DFT results

Calculations on cubic In4Sn4Bi3Sb [P-43m] with r2SCAN+D3(BJ) (remark: doubtful: it includes the strain energy of another functional's geometry) yield an energy of mixing from InSnBi and InSnSb in the F-43m structure of -1.120 meV/atom.

With PET-OMat-S (machine-learned potential), we obtain for In4Sn4BiSb3 [P-43m] (remark: doubtful: the cell and its end members may not have kept one structure) an energy of mixing from InSnBi and InSnSb in the F-43m structure of 2.619 meV/atom.